r²SCAN+D3(BJ)-ATM gives La2OTe2 (Ibam) a hole mass (harmonic mean over directions) of 0.406 m_e.

HISS predicts that Zn2BiSbO6 (R-3) has a calculated band gap of 4.34 eV.